Calculated properties

crystal; space group; system; theory; remark; result
orthorhombic Ti5VC3; Cmmm; Va(Ti)⁰ (site 3 of 4), supercell size: 36 atoms; PBEsol; -; N(E) within ~0.4 eV of E_F 0.718 states/eV per atom
CoAuCuSn3; P-3m1; -; OFR2; doubtful: it includes the strain energy of another functional's geometry; ΔE_f -0.09 eV atom⁻¹
cubic TiCo; Pm-3m; Pb(Ti), on 1 of 16 sublattice sites; PBEsol+DMFT; -; "largest screened d-shell local moment in the paramagnetic phase 0.515 μ_B; maximum instantaneous local moment of a d shell 1.624 μ_B"
tetragonal MgZn3O4; I4/mmm; Vac(Mg)⁰, 40-atom cell, μ_i = μ_i(pure element); r2SCAN; -; defect formation energy 7.45 eV